Calculated properties

With r2SCAN, we obtain for Fe$_7$Ga$_3$ (C2/m, no. 12) a logarithmic volume derivative of the magnetic moment of 0.71 and a bulk modulus (K) of 150 GPa.

Calculations on B$_2$MnNb$_2$ (P4/mbm, no. 127) with r2SCAN yield a logarithmic volume derivative of the magnetic moment of 5.95 and a bulk modulus (K) of 179 GPa.